DFT results

crystal & symmetry & theory & remark & result \\
\hline
C2 S4 Sc3 Zr3 & P$\bar{6}$m2, #187 & r²SCAN & - & ΔE$_f$ -1.7 eV/atom \\
Ag1 In1 La2 & Fm$\bar{3}$m, #225 & r²SCAN & the magnetic order is undecided & net magnetization 0.1 Bohr magnetons per atom \\
Heusler YAu$_2$In & Fm$\bar{3}$m, #225 & r²SCAN & - & net magnetization 0.0 Bohr magnetons per atom \\
BeHB2O4(OH) & P1 & r²SCAN0 & - & net magnetization 0.0 Bohr magnetons per atom \\
Bi1 Cl6 Cs2 & P$\bar{3}$m1, #164 & r²SCAN & - & theoretical density 3.88 g/cm^3; formation energy ΔE$_{cp}$ relative to the most competing phases 31 meV/atom; cohesion energy 2.86 eV/atom; N(E$_F$) 0.49 per eV per atom \\
Li7N2Br & R-3m & r²SCAN+rVV10 & - & atomic volume 12 Å³ per atom \\
As3 Li1 Se5 & P$\bar{1}$, #2 & HSE & - & calculated smallest direct band-gap energy E$_g$,dir 0.71 eV \\
ZrAs$_2$ (zirconium diarsenide) & Pnma, #62 & GGA-PBE & - & ΔE$_f$ -0.9 eV/atom \\